DFT results

Task: estimate the DD-r2SCAN result for a vacancy on the N sublattice paired with Si-site Al in beta-Si3N4 (at the N site with 3 Si neighbors (average distance 1.73 Å), spin moment 0 μB in the +2 charge state and 1 μB in the +1 charge state) (remark: one charge is never the lowest (negative U)).
Answer: transition level above valence band (+2/+1) 1.94 eV and transition level below conduction band (+2/+1) 5.01 eV

Q: What does HSE06//r2SCAN+rVV10 give for the removal of one surface atom as H2O(g) on initially bare hexagonal La2O3(0001), after adsorbing 1.7 HCl per nm² (1.20 nm² cell) (remark: not checked against measurements; an upper bound)?
A: The removal energy (at the easiest site found, with any ligands taken from the surface) is 1.32 eV.